[r²SCAN] NbMoW2Se8 (space group Pmm2, no. 25) (remark: doubtful: it includes the strain energy of another functional's geometry): E_mix (ref. NbW3Se8 and NbMo3Se8, both Pmm2) = 1.324 meV atom⁻¹
[PET-OMat-S (machine-learned potential)] NbMo2WSe8 (space group Pmm2, no. 25) (remark: doubtful: it includes the strain energy of another functional's geometry): E_mix (ref. NbW3Se8 and NbMo3Se8, both Pmm2) = 2.374 meV atom⁻¹